{"formula": "tetragonal Pt5AlSi", "sg": "P4/mmm, #123", "xc": "r2SCAN+SOC", "density of states within about 0.2 eV of the Fermi energy [states/eV per atom]": 0.431}
{"formula": "cubic Pd3In", "sg": "Pm-3m, #221", "case": "+1.6% strain applied along the [110] axis", "xc": "hybrid DFT (HSE06)", "density of states within about 0.2 eV of the Fermi energy [states/eV per atom]": 0.468, "mean carrier speed at the Fermi energy [10⁵ m/s]": 5.509, "ΔE vs. the undeformed cell [meV/atom]": 0.949, "uniaxial stress (tension positive) [GPa]": 1.256}
{"formula": "rhombohedral Ta3Mo2", "sg": "R-3m, #166", "xc": "DFT-LDA", "density of states within about 0.2 eV of the Fermi energy [states/eV per atom]": 0.648}
{"formula": "Nb2TiMo2", "sg": "I4/mmm", "xc": "DFT (r2SCAN)", "density of states within about 0.2 eV of the Fermi energy [states/eV per atom]": 1.212, "unscreened plasma energy averaged over polarisation directions [eV]": 6.029, "intraband plasma energy for polarisation parallel to the basal plane [eV]": 6.635, "ħω_p,c [eV]": 4.582, "orientation-averaged ρλ product [10⁻¹⁶ Ω m²]": 6.341, "basal-plane ρλ [10⁻¹⁶ Ω m²]": 5.376}
{"formula": "CrHfWN3", "sg": "P3m1", "xc": "TM", "density of states within about 0.2 eV of the Fermi energy [states/eV per atom]": 0.466}
{"formula": "cubic YCu4Ag", "sg": "F-43m, #216", "case": "at the lattice parameters of YPd4Ag", "xc": "WC", "density of states within about 0.2 eV of the Fermi energy [states/eV per atom]": 0.657}
{"formula": "hexagonal YNiAs", "sg": "P-6m2, #187", "xc": "HISS", "density of states within about 0.2 eV of the Fermi energy [states/eV per atom]": 0.305, "mean carrier speed at the Fermi energy [10⁵ m/s]": 5.050}
{"formula": "orthorhombic W2VSi2Ge", "sg": "Cmmm, #65", "xc": "DFT-LDA", "density of states within about 0.2 eV of the Fermi energy [states/eV per atom]": 0.680}
{"formula": "BaZnCd", "sg": "C2/m", "xc": "hybrid DFT (HSE06)", "density of states within about 0.2 eV of the Fermi energy [states/eV per atom]": 0.492}
{"formula": "CaRh2TlSn", "sg": "I4mm", "case": "at 5 GPa", "xc": "r2SCAN+rVV10+SOC", "density of states within about 0.2 eV of the Fermi energy [states/eV per atom]": 0.401}
{"formula": "tetragonal CrAg8", "sg": "I4/mmm, #139", "xc": "AM05", "density of states within about 0.2 eV of the Fermi energy [states/eV per atom]": 0.307, "spin polarization near the Fermi level [%]": -11.51, "highest spin moment of any atom [μ_B]": 3.740}
{"formula": "rhombohedral IrNi2Ag", "sg": "R-3m, #166", "xc": "hybrid DFT (HSE06)", "density of states within about 0.2 eV of the Fermi energy [states/eV per atom]": 0.599, "mean carrier speed at the Fermi energy [10⁵ m/s]": 4.641}
{"formula": "tetragonal Au3Cu", "sg": "P4/mmm, #123", "xc": "DFT (PBEsol)", "density of states within about 0.2 eV of the Fermi energy [states/eV per atom]": 0.266}
{"formula": "trigonal RuCu2Al3", "sg": "P-3m1, #164", "xc": "BLYP", "density of states within about 0.2 eV of the Fermi energy [states/eV per atom]": 0.328}
{"formula": "tetragonal RhNi2AgAl4", "sg": "P4/mmm, #123", "xc": "HISS+SOC", "density of states within about 0.2 eV of the Fermi energy [states/eV per atom]": 0.294}
{"formula": "tetragonal platinum monogermanide (PtGe)", "sg": "P4/nmm, #129", "xc": "hybrid DFT (HSE06)", "density of states within about 0.2 eV of the Fermi energy [states/eV per atom]": 0.115}
{"formula": "AlB2-type tantalum diboride", "case": "biaxially strained by +2.4% in the (10-10) plane, cell otherwise fixed", "xc": "BEEF-vdW", "density of states within about 0.2 eV of the Fermi energy [states/eV per atom]": 0.388, "mean carrier speed at the Fermi energy [10⁵ m/s]": 7.842, "ΔE vs. the undeformed cell [meV/atom]": 22.57, "average in-plane stress (tensile positive) [GPa]": 15.66}
{"formula": "trigonal VPtTe4", "sg": "P-3m1, #164", "xc": "rSCAN", "density of states within about 0.2 eV of the Fermi energy [states/eV per atom]": 0.607, "spin polarization near the Fermi level [%]": 61.20, "highest spin moment of any atom [μ_B]": 1.992}
{"formula": "hexagonal Ti2CdC", "sg": "P63/mmc, #194", "xc": "SG4", "density of states within about 0.2 eV of the Fermi energy [states/eV per atom]": 0.628}
{"formula": "cubic trimanganese silicide (Mn3Si)", "sg": "Fm-3m, #225", "case": "-3.6% strain applied along the [001] axis", "xc": "hybrid DFT (HSE06)", "density of states within about 0.2 eV of the Fermi energy [states/eV per atom]": 0.312, "spin polarization near the Fermi level [%]": -99.99, "highest spin moment of any atom [μ_B]": 1.298, "observed": "unstrained Mn3Si (DO3, Fm-3m): ordered moment 1.7 μB (for Mn, B site, neutron diffraction)"}
{"formula": "hexagonal cobalt cyanamide (CoCN2)", "sg": "P63/mmc, #194", "xc": "rMS-RPBEl", "density of states within about 0.2 eV of the Fermi energy [states/eV per atom]": 0.352}
{"formula": "TiPdNiSn", "sg": "F-43m", "xc": "DFT (PBEsol)", "density of states within about 0.2 eV of the Fermi energy [states/eV per atom]": 0.646, "mean carrier speed at the Fermi energy [10⁵ m/s]": 3.160, "stiffness matrix element C11 [GPa]": 163.8, "stiffness matrix element C12 [GPa]": 171.7, "stiffness matrix element C44 [GPa]": 62.99}
{"formula": "orthorhombic ordered ScSb0.2P0.8", "sg": "Immm, #71", "xc": "DFT-LDA", "density of states within about 0.2 eV of the Fermi energy [states/eV per atom]": 0.170}
{"formula": "orthorhombic TaWN2", "sg": "Pmc21, #26", "case": "at the lattice parameters of TaNbN2", "xc": "DFT (r2SCAN)", "density of states within about 0.2 eV of the Fermi energy [states/eV per atom]": 0.537}